* barium pyrophosphate (Ba₂P₂O₇) (space group No. 1): r2SCAN + spin-orbit coupling valence-band spin splitting 0.00 meV, conduction-band spin splitting 0.00 meV
* CuIn₅S₈ (space group No. 111): r2SCAN + spin-orbit coupling valence-band spin splitting 0.00 meV, conduction-band spin splitting 0.00 meV, linear spin-splitting coefficient of the conduction band 0.07 eV Å
* CsKSe (space group No. 62): r2SCAN + spin-orbit coupling valence-band spin splitting 0.00 meV, VB spin-splitting coefficient α 0.00 eV Å, conduction-band spin splitting 0.00 meV, linear spin-splitting coefficient of the conduction band 0.00 eV Å
* HfSiTe₄ (space group No. 36): r2SCAN + spin-orbit coupling valence-band spin splitting 11 meV, VB spin-splitting coefficient α 0.27 eV Å, conduction-band spin splitting 4 meV
* TlIn₂AlF₆ (space group No. 2): r2SCAN + spin-orbit coupling valence-band spin splitting 0.00 meV, VB spin-splitting coefficient α 0.00 eV Å, conduction-band spin splitting 0.00 meV, linear spin-splitting coefficient of the conduction band 0.00 eV Å
* Li₂AgInCl₆ (space group No. 146): r2SCAN + spin-orbit coupling valence-band spin splitting 27 meV, conduction-band spin splitting 0.00 meV
* chromium trioxide (CrO₃) (space group No. 40): r2SCAN + spin-orbit coupling valence-band spin splitting 0.00 meV, conduction-band spin splitting 0.00 meV
* CsLiHgS₂ (space group No. 67): r2SCAN + spin-orbit coupling valence-band spin splitting 0.00 meV, VB spin-splitting coefficient α 0.00 eV Å, conduction-band spin splitting 0.00 meV, linear spin-splitting coefficient of the conduction band 0.00 eV Å
* AuHI (space group No. 69): r2SCAN + spin-orbit coupling valence-band spin splitting 0.00 meV, VB spin-splitting coefficient α 0.00 eV Å, conduction-band spin splitting 0.00 meV, linear spin-splitting coefficient of the conduction band 0.00 eV Å
* NaTlTiCl6 (space group P312): r2SCAN + spin-orbit coupling valence-band spin splitting 0.00 meV, conduction-band spin splitting 0.00 meV, linear spin-splitting coefficient of the conduction band 0.06 eV Å
* CsRbPdF₄ (space group No. 47): r2SCAN + spin-orbit coupling valence-band spin splitting 0.00 meV, VB spin-splitting coefficient α 0.00 eV Å, conduction-band spin splitting 0.00 meV, linear spin-splitting coefficient of the conduction band 0.00 eV Å
* NaTi₂O₂(AsO₄) (space group No. 15): r2SCAN + spin-orbit coupling valence-band spin splitting 0.00 meV, VB spin-splitting coefficient α 0.00 eV Å, conduction-band spin splitting 0.00 meV, linear spin-splitting coefficient of the conduction band 0.00 eV Å
* SrBi₂F₈ (space group No. 12): r2SCAN + spin-orbit coupling valence-band spin splitting 0.00 meV, VB spin-splitting coefficient α 0.00 eV Å, conduction-band spin splitting 0.00 meV, linear spin-splitting coefficient of the conduction band 0.00 eV Å
* TlAg2YBr6 (space group R3): r2SCAN + spin-orbit coupling valence-band spin splitting 10 meV, VB spin-splitting coefficient α 0.09 eV Å, conduction-band spin splitting 0.00 meV
* C₃₀H₄₆ (space group No. 2): r2SCAN + spin-orbit coupling valence-band spin splitting 0.00 meV, VB spin-splitting coefficient α 0.00 eV Å, conduction-band spin splitting 0.00 meV, linear spin-splitting coefficient of the conduction band 0.00 eV Å
* Cs₂Rb₃KH₆ (space group No. 12): r2SCAN + spin-orbit coupling valence-band spin splitting 0.00 meV, VB spin-splitting coefficient α 0.00 eV Å, conduction-band spin splitting 0.00 meV, linear spin-splitting coefficient of the conduction band 0.00 eV Å
* lithium ethanethiolate (C₂H₅LiS) (space group No. 14): r2SCAN + spin-orbit coupling valence-band spin splitting 0.00 meV, VB spin-splitting coefficient α 0.00 eV Å, conduction-band spin splitting 0.00 meV, linear spin-splitting coefficient of the conduction band 0.00 eV Å
* C7H5BrN2S (space group P-1): r2SCAN + spin-orbit coupling valence-band spin splitting 0.00 meV, VB spin-splitting coefficient α 0.00 eV Å, conduction-band spin splitting 0.00 meV, linear spin-splitting coefficient of the conduction band 0.00 eV Å
* ScNbRh₂Bi₂ (space group No. 31): r2SCAN + spin-orbit coupling valence-band spin splitting 14 meV, VB spin-splitting coefficient α 0.49 eV Å, conduction-band spin splitting 60 meV, linear spin-splitting coefficient of the conduction band 0.70 eV Å
* Ca₂InGaTe₅ (space group No. 36): r2SCAN + spin-orbit coupling valence-band spin splitting 0.00 meV, VB spin-splitting coefficient α 0.06 eV Å, conduction-band spin splitting 15 meV, linear spin-splitting coefficient of the conduction band 0.18 eV Å
* K2In3 (space group I4/mmm): r2SCAN + spin-orbit coupling valence-band spin splitting 0.00 meV, VB spin-splitting coefficient α 0.00 eV Å, conduction-band spin splitting 0.00 meV, linear spin-splitting coefficient of the conduction band 0.00 eV Å
* SrSnF6 (space group P312): r2SCAN + spin-orbit coupling valence-band spin splitting 26 meV, conduction-band spin splitting 0.00 meV
* ordered Cs₀.₅Rb₀.₅H (space group No. 123): r2SCAN + spin-orbit coupling valence-band spin splitting 0.00 meV, VB spin-splitting coefficient α 0.00 eV Å, conduction-band spin splitting 0.00 meV, linear spin-splitting coefficient of the conduction band 0.00 eV Å
* Fr3RbS2 (space group P-4m2): r2SCAN + spin-orbit coupling valence-band spin splitting 2 meV, VB spin-splitting coefficient α 0.07 eV Å, conduction-band spin splitting 0.00 meV
* Ag3IrF6 (space group P21/c): r2SCAN + spin-orbit coupling valence-band spin splitting 0.00 meV, VB spin-splitting coefficient α 0.00 eV Å, conduction-band spin splitting 0.00 meV, linear spin-splitting coefficient of the conduction band 0.00 eV Å
* BaHfCl6 (space group C2/c): r2SCAN + spin-orbit coupling valence-band spin splitting 0.00 meV, VB spin-splitting coefficient α 0.00 eV Å, conduction-band spin splitting 0.00 meV, linear spin-splitting coefficient of the conduction band 0.00 eV Å
* RaAsH (space group No. 160): r2SCAN + spin-orbit coupling valence-band spin splitting 0.00 meV, conduction-band spin splitting 11 meV, linear spin-splitting coefficient of the conduction band 0.35 eV Å
* AgBi2CuO2Se2 (space group P-4m2): r2SCAN + spin-orbit coupling valence-band spin splitting 7 meV, conduction-band spin splitting 0.00 meV
* CsLiPbBr4 (space group P21/m): r2SCAN + spin-orbit coupling valence-band spin splitting 0.00 meV, VB spin-splitting coefficient α 0.00 eV Å, conduction-band spin splitting 0.00 meV, linear spin-splitting coefficient of the conduction band 0.00 eV Å
* silicon ditelluride (SiTe₂) (space group No. 14): r2SCAN + spin-orbit coupling valence-band spin splitting 0.00 meV, VB spin-splitting coefficient α 0.00 eV Å, conduction-band spin splitting 0.00 meV, linear spin-splitting coefficient of the conduction band 0.00 eV Å
* Sr₃OS₂ (space group No. 15): r2SCAN + spin-orbit coupling valence-band spin splitting 0.00 meV, VB spin-splitting coefficient α 0.00 eV Å, conduction-band spin splitting 0.00 meV, linear spin-splitting coefficient of the conduction band 0.00 eV Å
* RbPbAsCl₆ (space group No. 149): r2SCAN + spin-orbit coupling valence-band spin splitting 0.00 meV, conduction-band spin splitting 0.00 meV, linear spin-splitting coefficient of the conduction band 0.06 eV Å